First-principles data

DFT-r2SCAN gives PbGaFe<sub>4</sub>Y<sub>8</sub>Lu<sub>4</sub> (Immm, #71) a volume per atom of 25.2 Å³ per atom. DFT-r2SCAN gives AlNiBa<sub>2</sub>N<sub>3</sub> (P-1, #2) a theoretical density of 5.01 g/cc, a ΔE vs. competing phases of 69 meV/atom and a cohesive energy of 4.66 eV/atom. DFT-r2SCAN gives Zn<sub>4</sub>YGe<sub>2</sub> (C2/m, #12) a magnetic moment of 0.00 μ_B/atom. r²SCAN+rVV10 gives Ge<sub>2</sub>Se<sub>5</sub> (C2/c, #15) a volume per atom of 26.9 Å³ per atom. r²SCAN+rVV10 gives UAu<sub>2</sub>Te<sub>6</sub> (Cmcm, #63) a formation energy from the elements of -0.25 eV/atom. r²SCAN+rVV10 predicts that Bi2Ni2S5 (C2/m) has a theoretical density of 6.48 g/cc, a ΔE vs. competing phases of 101 meV/atom and a cohesive energy of 3.74 eV/atom. DFT-r2SCAN gives IrSc<sub>2</sub>O<sub>5</sub> (P2<sub>1</sub>/c, #14) a formation energy from the elements of -2.65 eV/atom. DFT-r2SCAN predicts that SrMg2Ge (Pnma) has a volume per atom of 26.1 Å³ per atom. DFT-r2SCAN predicts that Co<sub>9</sub>MnZrTm<sub>5</sub>Si<sub>2</sub> (R3m, #160) (treated as non-magnetic) has a volume per atom of 14.2 Å³ per atom. r²SCAN+U predicts that MoSbO4 (I41md) has a shear modulus of 85 GPa and a Young's modulus of elasticity of 223 GPa. DFT-r2SCAN predicts that WRu<sub>2</sub>O<sub>6</sub> (P2<sub>1</sub>/c, #14) (remark: the magnetic order is undecided) has a largest atomic magnetic moment of 0.71 μB, a μ<sub>0M</sub> of 0.06 T, a spin polarization ratio at the Fermi energy (absolute value) of 26 % and an energy of the lowest non-ferromagnetic order relative to the ferromagnetic state of -2 meV per magnetic atom. DFT-r2SCAN gives Be<sub>3</sub>Mn (Pmm2, #25) a theoretical density of 3.77 g/cc, a ΔE vs. competing phases of 19 meV/atom, a cohesive energy of 3.82 eV/atom and a DOS at E<sub>F</sub> of 0.24 per eV per atom.